Within N12, ZrAu [P4/mmm] is found to have a density of states within about 0.2 eV of the Fermi energy of 1.118 states/eV per atom, an average band velocity magnitude at E_F of 5.034 10⁵ m/s, a polarization-averaged intraband plasma energy of 6.892 eV, an intraband plasma frequency ω_p (E ∥ ab) of 7.217 eV, a free-carrier plasma energy in the c direction of 6.189 eV and a bulk resistivity × MFP, directional mean of 6.100 10⁻¹⁶ Ω m².
Within r2SCAN+D3(BJ)-ATM, Y5AlN6 [Cmmm] (on the lattice of Sc5AlN6) is found to have a density of states within about 0.4 eV of the Fermi energy of 0.065 states/eV per atom.
RbMg4P2As [P4/mmm] was studied in vdW-DF-C09 (remark: doubtful: it includes the strain energy of another functional's geometry), where its E_form equals -0.66 eV atom⁻¹.
Sn2S3Se [P-1, no. 2] (-0.8% equibiaxial strain in (100)) was studied in r2SCAN+D3(BJ), where its average volume per atom equals 23.9 Å³/atom.
Mg2PAs3 [Cmc2_1, no. 36] was studied in DFT-r2SCAN (remark: doubtful), where its static dielectric constant ε_0 equals 12.2.
TaWTi2C4 [R3m, no. 160] was studied in AM05 (remark: doubtful: it includes the strain energy of another functional's geometry), where its E_form equals -0.60 eV atom⁻¹.
Within DFT-PBEsol, LiYTe2 [I4_1/amd, no. 141] is found to have an E_form of -1.29 eV atom⁻¹.
Within DFT-PBEsol, Sc3FeRh2 [P4/mmm, no. 123] is found to have a transverse elastic wave velocity in the polycrystal of 2.903 km/s and a Debye temperature derived from elastic moduli of 387.5 K.
Within GFN1-xTB (tight binding), Ga4NAs2P [P3m1] is found to have a lowest q = 0 optical phonon frequency ν_opt (minus sign if imaginary) of 43.30 cm^-1.
Within DFT-r2SCAN, TaV3Nb2Ru2 [Fmmm] is found to have a computed band gap of 0.00 eV.
Pt4S3Se5 [P3m1, no. 156] (+3% equibiaxial strain in (0001), other strain components zero) was studied in HSE12s, where its computed band gap equals 0.28 eV.
Within HSE12s, RhCu5 [Cmmm, no. 65] ([100]–[001] shear strain: +1.8%) is found to have a density of states within about 0.2 eV of the Fermi energy of 0.257 states/eV per atom, a strain-induced change in total energy of 0.743 meV/atom and a σ_shear of 1.081 GPa.
MgZn3W4O16 [P2, no. 3] was studied in DFT-HSE06, where its computed band gap equals 4.48 eV.
Within PET-OMat-S (machine-learned potential), In4Sn [C2/m] (+1.5% biaxial strain in the (001) plane) is found to have a strain-induced change in total energy of 1.425 meV/atom and an average in-plane stress (tensile positive) of 0.565 GPa.
Within vdW-DF-cx, Cd3HgSn4S4 [Cm, no. 8] (under uniaxial strain of +2% in the [001] direction) is found to have a computed band gap of 0.00 eV.
Within DFT-PBEsol, SrCO3 [R3m] (+2% uniaxial strain along [1-100]) is found to have a strain-induced change in total energy of 1.846 meV/atom and a uniaxial stress (+ tensile, − compressive) of 2.325 GPa.
MoB3 [R-3m, no. 166] (+0.8% equibiaxial strain in (0001)) was studied in PBEsol+DMFT, where its highest long-lived on-site d-electron moment in the paramagnetic (PM) phase equals 0.035 Bohr magnetons, its instantaneous d-shell moment (maximum over sites) equals 1.714 Bohr magnetons and its ratio of the quasiparticle effective mass to the band mass equals 1.045.
ScIrSi3 [I4mm] was studied in DFT-HSE06 (remark: without LO-TO splitting), where its highest Γ-point phonon frequency equals 463 cm^-1.
BaAgSi6 [P4/mmm] (on the lattice of BaAgGa6) was studied in DFT-PBEsol (remark: doubtful), where its density of states within about 0.2 eV of the Fermi energy equals 0.447 states/eV per atom.
Within DFT-HSE06, SrNbNO2 [P4mm, no. 99] is found to have an E_form of -2.42 eV atom⁻¹.
Within PET-MAD-S 1.6+D3(BJ) (machine-learned potential), AsSeCl [P6_3mc, no. 186] is found to have an E_form of -0.45 eV atom⁻¹.
KHF2 [R-3m, no. 166] was studied in DD-RSH-CAM, where its computed band gap equals 13.93 eV.
CrGa2O4 [P-3m1, no. 164] was studied in TASK, where its net magnetic moment μ equals 0.53 μB/atom.
AlB4N5 [I-4m2, no. 119] was studied in GW (G0W0@r2SCAN), where its computed minimum direct energy gap equals 5.464 eV.